Computed values

According to r2SCAN meta-GGA, CaMgSn2O6 [P4/mmm] has a cell volume per atom of 12.8 Å^3/atom.
At the MS2 level, Sr<sub>3</sub>Au<sub>8</sub> [Immm] shows a cell volume per atom of 23.2 Å^3/atom.